| Crystal | Symmetry | Functional | Remark | Average volume per atom [A^3/atom] |
|---|---|---|---|---|
| triclinic Sn₂CdZnAs₃Sb | P1 | GGA-PBEsol | - | 28.0 |
| trigonal ZnCaO₂ | P3₁21 | HSE | - | 13.9 |
| Li2Cd2Ti | P4/m | r²SCAN | doubtful | 18.2 |
| tetragonal RuMoNb₆ | I4/mmm | r²SCAN | - | 17.0 |
| tetragonal GeSc₂Te₄ | I4̄ | GGA-PBEsol | - | 34.9 |
| orthorhombic CoZr₃Ge₂ | Pnma | PET-OMat-S (machine-learned potential) | - | 18.5 |
| SiGe2N4 | P21/m | GGA-PBEsol | - | 11.9 |
| monoclinic Zn₃MgHg₂Be₆Te₁₂ | Cm | HSE | - | 26.9 |
| orthorhombic cesium bromodiiodide (CsI₂Br) | Pnma | GGA-PBEsol | - | 42.5 |
| triclinic BaAsP₂ | P1̄ | B3PW91 | - | 26.0 |
| rhombohedral InAu₂Mg₄ | R3̄m | r²SCAN | - | 20.2 |
| Y4Bi3PS4 | I-42m | PET-OMat-S (machine-learned potential) | - | 24.2 |